Simulation summary

crystal; space group; functional; result
dolomite-type SrSn(BO₃)₂; -; r²SCAN; "O 2p electron count per atom (filled states) 5.0; normalized first moment of the occupied O 2p projected density of states about the VBM -2.46 eV"
intermetallic Mg₂Pd₈Pt₃; P1̄; r²SCAN; "Pd 4d electron count per atom (filled states) 9.4; DOS-weighted average of E − E_F over occupied Pd 4d states -2.56 eV; Pt 5d electron count per atom (filled states) 9.1; DOS-weighted average of E − E_F over occupied Pt 5d states -3.05 eV"
Ba6Bi2SbAs; P21/c; r2SCAN+rVV10; "As 4p electron count per atom (filled states) 5.0; normalized first moment of the occupied As 4p projected density of states about the VBM -0.80 eV"
intermetallic Y₃NiIn₂Ga₃; P6̄2m; r²SCAN; "Y 4d electron count per atom (filled states) 2.1; DOS-weighted average of E − E_F over occupied Y 4d states -2.19 eV; Ni 3d electron count per atom (filled states) 8.8; DOS-weighted average of E − E_F over occupied Ni 3d states -2.12 eV; In 5s electron count per atom (filled states) 1.0; DOS-weighted average of E − E_F over occupied In 5s states -6.08 eV"
intermetallic TiZn₃; Pmmn; r²SCAN; "Ti 3d electron count per atom (filled states) 3.3; DOS-weighted average of E − E_F over occupied Ti 3d states -1.28 eV; Zn 3d electron count per atom (filled states) 10; DOS-weighted average of E − E_F over occupied Zn 3d states -7.48 eV"
intermetallic Nb₆RuIr; Pm3̄; r²SCAN; "Nb 4d electron count per atom (filled states) 4.2; DOS-weighted average of E − E_F over occupied Nb 4d states -2.25 eV; Ru 4d electron count per atom (filled states) 7.2; DOS-weighted average of E − E_F over occupied Ru 4d states -2.63 eV; Ir 5d electron count per atom (filled states) 7.7; DOS-weighted average of E − E_F over occupied Ir 5d states -3.49 eV"
Cu₂PSe₃; Imm2; r²SCAN; "Cu 3d electron count per atom (filled states) 9.8; DOS-weighted average of E − E_F over occupied Cu 3d states -1.98 eV; P 3p electron count per atom (filled states) 3.0; Se 4p electron count per atom (filled states) 4.5; DOS-weighted average of E − E_F over occupied Se 4p states -3.93 eV"
rhodium titanium antimonide (Rh₂TiSb); I4/mmm; r²SCAN; "Sb 5p electron count per atom (filled states) 3.4; DOS-weighted average of E − E_F over occupied Sb 5p states -5.01 eV"
rubidium manganese selenide (Rb₂MnSe₃); Cmcm; r2SCAN+rVV10; "Rb 4p electron count per atom (filled states) 6.0; DOS-weighted average of E − E_F over occupied Rb 4p states -11.04 eV; Mn 3d electron count per atom (filled states) 5.4; DOS-weighted average of E − E_F over occupied Mn 3d states -3.03 eV; Se 4p electron count per atom (filled states) 4.9; DOS-weighted average of E − E_F over occupied Se 4p states -2.13 eV"
SrCrTeO₆; P312; r²SCAN; "Cr 3d electron count per atom (filled states) 3.9; normalized first moment of the occupied Cr 3d projected density of states about the VBM -2.80 eV; Te 5s electron count per atom (filled states) 0.7; normalized first moment of the occupied Te 5s projected density of states about the VBM -9.69 eV; Te 5p electron count per atom (filled states) 1.2; normalized first moment of the occupied Te 5p projected density of states about the VBM -5.89 eV"
intermetallic Ca₂Au₇Sn; P4̄m2; r²SCAN; "Au 5d electron count per atom (filled states) 9.8; DOS-weighted average of E − E_F over occupied Au 5d states -4.58 eV; Sn 5s electron count per atom (filled states) 1.7; DOS-weighted average of E − E_F over occupied Sn 5s states -7.33 eV; Sn 5p electron count per atom (filled states) 3.0; DOS-weighted average of E − E_F over occupied Sn 5p states -3.64 eV"
AgGa6Al5; C2/m; r²SCAN; "Al 3p electron count per atom (filled states) 1.9; DOS-weighted average of E − E_F over occupied Al 3p states -4.71 eV"